First-principles data

Ag2HgGeS4 (I-42m, no. 121), substitutional Er on the Hg site | r2SCAN with HSE06 band edges (remark: 4f levels left out) | (0/+) defect level above the top of the valence band 1.22 eV | (0/+) defect level below the bottom of the conduction band 0.01 eV